| compound | symmetry | system | functional | remark | result |
|---|---|---|---|---|---|
| Ca₄MgAg | P4/mmm, No. 123 | gold at the silver position, site fraction 1/4 | DFT-LDA | doubtful: it includes the strain energy of another functional's geometry | substitution energy E_sub -1.1 eV |
| SnO2 | P-3m1 | - | r²SCAN | doubtful | hole effective mass mh* harmonically averaged over directions 2.743 m₀ |